We ran r²SCAN on Sc4CoCu2Ga (R-3m) (biaxially strained by +2.4% in the (10-10) plane) and found that its cell parameter along the c axis is 22.90 Å, its density is 5.220 g/cc, its ⟨d_NN⟩ is 2.730 Å, its shortest center-to-vertex distance in the Ga coordination polyhedron is 2.840 Å, its largest Ga–ligand distance in the first coordination shell is 3.286 Å and its relative change in the (10-10) interplanar spacing is -1.932 %. When Mg2Lu2O5 (P63/mmc) is calculated with GGA-PBEsol, the transverse sound velocity v_t of the polycrystalline aggregate is 2.857 km/s and the elastic-constant Debye temperature T_D is 400.4 K. When Ba2MgAgAl4 (C2/m) (+1.6% strain applied along the [010] axis) is calculated with r²SCAN, the mean atomic volume is 28.7 Å³/atom. We ran rev-vdW-DF2 on NbMoSe4 (R3m) (at 4 gigapascals) and found that its near-Fermi-level density of states (DOS, window half-width ≈ 0.4 eV) is 0.386 states/eV per atom. We ran MACE-MPA-0 (machine-learned potential) on LiHfCoGe (F-43m) and found that its lowest optical phonon frequency at Γ (imaginary shown as negative) is 184.0 cm⁻¹. When BaZnCd6 (P4/mmm) (biaxially strained by +1% in the (110) plane) is calculated with r2SCAN+SOC, the near-Fermi-level density of states (DOS, window half-width ≈ 0.2 eV) is 0.457 states/eV per atom. We ran GGA-PBEsol on KAlBiH (P3m1) and found that its lowest optical phonon frequency at Γ (imaginary shown as negative) is 89.16 cm⁻¹. We ran GGA-PBEsol on LaRuPbSi (P21/m) and found that its mean atomic volume is 21.9 Å³/atom.